crystal; symmetry; case; theory; result
Nb2S3Se; P3m1; -; PBE+D3(BJ); "elastic tensor component C33 61.23 GPa; elastic tensor component C44 1.79 GPa; Poisson's ratio (Hill) 0.349"
GeSi2C3; I-4m2; on the lattice of PbSi2C3; GGA-PBEsol; "elastic tensor component C33 261.2 GPa; elastic tensor component C44 161.9 GPa"